| crystal | symmetry | system | theory | result | experimental value |
|---|---|---|---|---|---|
| La3NPBi | P2_1/m | neutral P-site vacancy, supercell of 24 atoms | r²SCAN | mean outward shift of the defect site's first shell of neighbours 0.037 Å; largest shift of a host atom 0.061 Å | - |
| ZnSiO3 | Pnc2 | - | SevenNet-l3i5+D3(BJ) (machine-learned potential) | bulk modulus 190 GPa | ZnSiO3 (ilmenite): bulk modulus 216 GPa (K' assumed 4, static compression XRD) |
| Al2GaPSb2 | Cm | (0 1 0) slab, thickness t = 4.2 Å | HSE | mean distance to the nearest neighbour 2.409 Å; distance between the film's outermost nuclei 2.908 Å; shortest distance between two atoms 2.291 Å | - |
| CdPo | F-43m | (1 1 0) slab, thickness t = 11.8 Å | r²SCAN+D3(BJ) | ionization potential 5.05 eV | - |